compound & symmetry & case & theory & remark & formation energy [eV] \\
\hline
AgPd14Rh & Amm2, #38 & neutral antisite rhodium on the palladium sublattice (site 3 of 7), 48-atom cell, chemical potentials of the pure elements & r²SCAN+D3(BJ) & doubtful: it includes the strain energy of another functional's geometry & 0.23 \\
Pd2Mg4Sr & P42/mnm, #136 & neutral magnesium-site vacancy, 28-atom cell, chemical potentials of the pure elements & PBEsol & - & 1.45 \\
lanthanum(III) selenide & P21/m, #11 & neutral selenium-site vacancy (6-fold site), in the selenium-rich limit, using a cell of 30 atoms & r²SCAN+D3(BJ) & doubtful: a label or description may not fit the structure that was computed & 3.41 \\
ZrHfGe2O8 & Pm, #6 & neutral antisite zirconium on the hafnium sublattice, 48-atom cell, chemical potentials of the pure elements & HSE06 & doubtful: two programs disagree under PBEsol & 0.21 \\
Hf2Ta3VC6 & C2/m & neutral C vacancy (next to 3 Hf and 3 Ta), 36-atom cell, from the pure elements & PET-OMAD-S (machine-learned potential) & - & 1.12 \\
Fe4Co3NiB4 & Amm2 & neutral B vacancy, 36-atom cell, from the pure elements & PBEsol & - & 1.73 \\
NbW3Se5Te3 & P3m1 & neutral Se vacancy (site 1 of 5), 36-atom cell, from the pure elements & rVV10 & - & 3.08 \\
W2Ta & I4/mmm, #139 & neutral tungsten-site vacancy, in the tungsten-rich limit, using a cell of 27 atoms & optB88-vdW & doubtful: it includes the strain energy of another functional's geometry & 3.76 \\
Ga8P3As3Sb2 & Amm2, #38 & neutral arsenic-site vacancy (site 1 of 2), 32-atom cell, chemical potentials of the pure elements & HSE06 & doubtful: it includes the strain energy of another functional's geometry & 3.16 \\
barium iron tantalate & P4/mmm, #123 & neutral oxygen-site vacancy (next to 2 Fe), 30-atom cell, chemical potentials of the pure elements & HSE06 & not the ground state; doubtful: it includes the strain energy of another functional's geometry & 3.95 \\
Ir2Nb5Ta & P-4m2, #115 & neutral antisite iridium on the tantalum sublattice, 32-atom cell, chemical potentials of the pure elements & PBEsol & - & 0.09 \\
La3Si2N3O4 & I-4m2, #119 & neutral interstitial hydrogen, 48-atom cell, chemical potentials of the pure elements & r2SCAN & - & 1.62 \\
ReMoS4 & - & neutral antisite molybdenum on the rhenium sublattice (site 2 of 2) in a sheet, 36-atom cell, chemical potentials of the pure elements & r²SCAN+SOC & doubtful: it includes the strain energy of another functional's geometry & -1.33 \\
Ca8SrSb6 & R-3, #148 & neutral interstitial argon, 30-atom cell, chemical potentials of the pure elements & r2SCAN & - & 1.23 \\
Ti4N & Pm-3m, #221 & neutral nitrogen-site vacancy, in the nitrogen-rich limit, using a cell of 35 atoms & r²SCAN+D3(BJ)-ATM & - & 4.63 \\
Zn4Sc3La & P4/mmm, #123 & neutral scandium-site vacancy (site 2 of 3), 32-atom cell, chemical potentials of the pure elements & PET-OMat-S (machine-learned potential) & - & 1.41 \\